Calculated properties

| formula | symmetry | case | method | result |
|---|---|---|---|---|
| Ti-Hf-Zr compound TiHfZr<sub>7</sub> | P-6m2 | - | BLYP | density of states within about 0.4 eV of the Fermi level 1.136 states/eV per atom |
| Bi<sub>2</sub>O<sub>2</sub>Te | I4/mmm | Fe atom occupying a Bi lattice site, 1 in 10 | DFT-PBEsol | lattice constant a 3.929 Å; lattice constant c 12.68 Å; mean distance from the doped site to its 4 nearest neighbours 1.995 Å; change in volume per atom -1.474 % |